Task: estimate the r2SCAN+rVV10 result for a free-standing (110) film of 8 cation layers cut from monoclinic (P21/c) ZrO2 (with 1 × (O replaced by NH) on each face per 39 Å² cell) (remark: not checked against measurements).
Answer: mean bond length in cation plane 1 from each surface, averaged over both sides 2.091 Å, mean bond length in cation plane 2 from each surface, averaged over both sides 2.143 Å, mean bond length in cation plane 3 from each surface, averaged over both sides 2.136 Å and mean bond length in cation plane 4 from each surface, averaged over both sides 2.139 Å